Calculated properties

With PBE, we obtain for Ag2CuSn (Pmm2) (ε_biax = -1% in the (001) plane) a strain energy Es of 1.380 meV per atom and a half-trace of the in-plane stress tensor (compression negative) of -1.111 GPa.
Calculations on ClOTi (Pmmn) (ε_biax = -1.5% in the (001) plane) with LDA (remark: doubtful) yield a strain energy Es of 4.664 meV per atom.
Calculations on Ag2Si2Sr (I4/mmm) (ε_biax = +2% in the (001) plane) with revPBE (remark: doubtful) yield a strain energy Es of 5.041 meV per atom.
Calculations on Bi5SbSe4Te5 (Cm) (ε_biax = +2.4% in the (001) plane) with PBE+D3(BJ) yield a strain energy Es of 7.385 meV per atom and a half-trace of the in-plane stress tensor (compression negative) of 1.560 GPa.
Calculations on Zr3PtS8 (R-3m) (-3% biaxial strain in the (11-20) plane) with PET-OMat-S (machine-learned potential) yield a strain energy Es of 10.84 meV per atom and a half-trace of the in-plane stress tensor (compression negative) of -2.666 GPa.
With PET-OMAD-S (machine-learned potential), we obtain for beta-Ge3N4 (P63/m) ((0001) in-plane biaxial strain of +1%, no out-of-plane cell relaxation) a strain energy Es of 3.375 meV per atom and a half-trace of the in-plane stress tensor (compression negative) of 4.277 GPa.
With PBEsol, we obtain for As6Ga8PSb (Pmm2) (ε_biax = +1% in the (001) plane) a strain energy Es of 1.448 meV per atom and a half-trace of the in-plane stress tensor (compression negative) of 1.082 GPa.
Calculations on Mg3ZnO4 (Cmmm) (-2.4% uniaxial strain along [010], other dimensions held) with rigid-ion Morse (force field) yield a strain energy Es of 5.704 meV per atom and a tension-positive uniaxial stress of -8.566 GPa.